According to HSE06, Y on Ge's site in diamond-cubic Ge [Fd-3m] (charge -1, Y relaxed off the site) (remark: from a small supercell, whose images affect the defect strongly) has an Y–Ge distance for the 3 nearest Ge atoms among the neighbors of Y and of its initial site of 2.82 Å and a distance r(Y–Ge) to the 4th nearest Ge (counting atoms neighbouring Y or its site before relaxation) of 2.98 Å. At the HSE06 level, an Y-on-Si substitution (Y_Si) in zinc-blende GeSi (ordered model, charge +1, Y relaxed off the site) (remark: rough, as its electronic state depends on the k-points) shows an Y–Ge distance for the 2 nearest Ge atoms among the neighbors of Y and of its initial site of 2.71 Å, a spring constant for stretching between yttrium and each of the 2 closest germanium atoms adjacent to it or to its initial position of 6.2 eV/Å², an Y···Ge contact distance for the 3rd to 4th closest of the Ge atoms adjacent to Y or to its site before relaxation of 2.86 Å and an Y–Ge stretching force constant for the 3rd to 4th nearest Ge among the neighbors of Y and of its initial site of 4.8 eV/Å².